Task: estimate the r²SCAN+rVV10 result for AsLaO4 (I4_1/amd).
Answer: rigidity modulus 36 GPa and Young modulus 99 GPa

Q: What does r2SCAN give for K4NbO12Ta3 (R-3m)?
A: The formation energy is -2.89 eV/atom.

Q: What does anisotropic Eliashberg theory in r²SCAN give for MgOY3 (Pm-3m)?
A: The superconducting transition temperature from anisotropic Eliashberg theory in r2SCAN, including any correction for spin-orbit coupling is 0.0 K.

Task: estimate the r2SCAN result for PZr2 (P-62m).
Answer: magnetization M 0.00 Bohr magnetons per atom

Q: What does r2SCAN give for SrSc2Te4 (Pnma)?
A: The κ_lat along the a axis at room temperature from the phonon Boltzmann equation in r2SCAN is 1.15 W/m·K, the lattice thermal cond. κ_latt ∥ b (T = 300 K, r2SCAN, Boltzmann eq.) is 2.70 W/m·K, the κ_L along c at room temperature (r2SCAN-BTE) is 1.44 W/m·K, the phonon MFP at 50% of cumulative κ_L at room temperature from the Boltzmann transport equation with r2SCAN is 18.1 nm, the average lattice thermal conductivity κ_L at room temperature without isotope scattering (Boltzmann transport equation, r2SCAN) is 1.79 W/m·K and the τ_4ph⁻¹/τ_tot⁻¹ for heat-carrying modes (r2SCAN-BTE, T = 300 K) is 10.7 %.

Q: What does r2SCAN give for Hf7O16Zr (P-1)?
A: The volume is 11.6 Å³ per atom.

Task: estimate the r2SCAN result for HfNTi (Cmmm).
Answer: r2SCAN square-wire resistivity ρ (w = 8 nm, T = 300 K) 22.2 μΩ-cm

Task: estimate the r2SCAN result for AgIn2Sc (P4/mmm).
Answer: plasma frequency anisotropy ω_p,mid/ω_p,max along the principal axes 1, α_sol (flat surface) 39 %, visible light transmission (VLT) at 10 nm film thickness 24 %, plasmonic figure of merit −ε′/ε″ at 633 nm 0.13, 633 nm reflectivity 57 % and reflectivity difference ΔR between polarisations at λ = 633 nm 9 points